DFT results

HfTa₅Mn₄ in P4/mmm by r2SCAN meta-GGA -> colour CIELAB (L*) 80, colour CIELAB (a*) 0.00, colour CIELAB (b*) -1, colour CIELAB (C*) 1
Mg8RhAg2 in Immm by r2SCAN meta-GGA -> colour CIELAB (L*) 82, colour CIELAB (a*) -1, colour CIELAB (b*) -7, colour CIELAB (C*) 7
Hf2RhIrGe2 in Pmc21 by r2SCAN meta-GGA -> colour CIELAB (L*) 76, colour CIELAB (a*) 2, colour CIELAB (b*) 5, colour CIELAB (C*) 6
V₃As₂ in P4/m by r2SCAN meta-GGA -> colour CIELAB (L*) 75, colour CIELAB (a*) 2, colour CIELAB (b*) 2, colour CIELAB (C*) 2
Ca₃Ag₄Sn₂ in C2/m by r2SCAN meta-GGA -> colour CIELAB (L*) 82, colour CIELAB (a*) -5, colour CIELAB (b*) 3, colour CIELAB (C*) 6
LaRh3P in I4mm by r2SCAN meta-GGA -> colour CIELAB (L*) 78, colour CIELAB (a*) -1, colour CIELAB (b*) -1, colour CIELAB (C*) 1
La₆Mg₂₃S in Fm3̄m by r2SCAN meta-GGA -> colour CIELAB (L*) 86, colour CIELAB (a*) -1, colour CIELAB (b*) 9, colour CIELAB (C*) 9
Ba₂Zn₇Ga in P4̄m2 by r2SCAN meta-GGA -> colour CIELAB (L*) 85, colour CIELAB (a*) -3, colour CIELAB (b*) 9, colour CIELAB (C*) 9
Ba₂AuSe in Cmcm by r2SCAN+rVV10 -> colour CIELAB (L*) 49, colour CIELAB (a*) 0.00, colour CIELAB (b*) -11, colour CIELAB (C*) 11
RhIrPt in I4mm by r2SCAN meta-GGA -> colour CIELAB (L*) 91, colour CIELAB (a*) -1, colour CIELAB (b*) 2, colour CIELAB (C*) 2
VRuRhIr in Pmmm by r2SCAN meta-GGA -> colour CIELAB (L*) 88, colour CIELAB (a*) -1, colour CIELAB (b*) -2, colour CIELAB (C*) 3
NpFe in Fd3̄m by r2SCAN meta-GGA -> colour CIELAB (L*) 86, colour CIELAB (a*) -2, colour CIELAB (b*) 5, colour CIELAB (C*) 6